Q: What does r2SCAN give for ZrTa$_5$ (Cmmm, #65)?
A: The Im ε$_{inter}$ at ħω = 3 eV is 13 and the Im ε$_{inter}$ at ħω = 5 eV is 16.

Q: What does r2SCAN+U give for AgFeZr2F11 (C2/m)?
A: The formation energy is -3.4 eV/atom.

Task: estimate the r2SCAN+rVV10 result for LiTlSe2 (I-42d).
Answer: energy above the convex hull 0.0 meV/atom, cohesive energy 3.06 eV/atom, density 5.73 g/cm^3 and formation enthalpy with spin-orbit coupling -0.715 eV/atom

Q: What does r2SCAN+rVV10 shifted to the HSE06 gap give for Tl$_2$InNpI$_6$ (R3, #146)?
A: The lowest photon energy with direct absorption coefficient α$_{dir}$ ≥ 1 μm⁻¹ is 3.25 eV, the computed absorption edge offset above E$_g$ is 0.43 eV, the lowest photon energy with direct absorption coefficient α$_{dir}$ ≥ 10 μm⁻¹ is 3.89 eV, the direct absorption coefficient at 589 nm is 0.00 per μm and the ideal solar cell efficiency for a 0.5 μm thick absorber with direct absorption only is 1.4 %.